Simulation summary

1. Li5Ni4GaTi2O12(112) surface (C2, monoclinic): r2SCAN surface energy γ 1.34 J/m^2
2. CrAlSi (chromium aluminum silicide) (I4mm, tetragonal), (110) surface: r2SCAN surface energy γ 1.43 J/m^2
3. MgZnSe2 (R3m), (01-18) surface: r2SCAN+rVV10 surface energy γ 0.58 J/m^2
4. BaAgP3 (barium silver phosphide) (R-3m, rhombohedral), (10-11) surface: LDA surface energy γ 0.32 J/m^2